Simulation summary

r2SCAN meta-GGA predicts that Al4Ti3C6 (R-3m) (on the lattice of Al4Zr3C6) has a mean distance to the nearest neighbour of 2.130 Å and a mean distance from the Ti site to its 6 nearest neighbours of 2.319 Å.
r²SCAN+rVV10 predicts that BrCl3O4Pb4Sr2 (P1, No. 1) (-3% (001) biaxial strain, out-of-plane dimension fixed) has a mean distance to the nearest neighbour of 2.463 Å, a shortest distance from Cl to its first shell of neighbours of 2.832 Å and a longest distance from Cl to its first shell of neighbours of 2.882 Å.
rev-vdW-DF2 predicts that Ge2MnSe4 (C2/m, No. 12) (uud state) has a mean distance to the nearest neighbour of 2.534 Å.
r2SCAN meta-GGA gives a sheet of ZrSnSe4 (+1% biaxial strain in its plane) a mean distance to the nearest neighbour of 2.703 Å, a height between the outermost atoms of 3.115 Å, a shortest distance from Zr to its first shell of neighbours of 2.700 Å and a longest distance from Zr to its first shell of neighbours of 2.760 Å.